O-site N dopant in amorphous InGaZnO (In/Ga/Zn = 2/1/3), fourfold O site in the pristine host, with Ga at 1.87 Å and Zn at 1.97, 2.02 and 2.20 Å | DD-PBE0 (remark: a learned potential made the glass; not checked against measurements, and a related check on crystals missed; a single hole may be bound too weakly; one site in one model) | transition level below conduction band (+1/0) 1.09 eV | transition level below conduction band (0/-1) 1.12 eV | transition level above valence band (+1/0) 1.92 eV | transition level above valence band (0/-1) 1.89 eV
substitutional F at the O site in amorphous In2O3, mean across sites | HISS (remark: a learned potential made the glass; not checked against measurements; some sites trap no further electrons; some of its traps are shallow in r2SCAN, and may ionise in a larger cell) | transition level below conduction band (+1/-1) -0.94 eV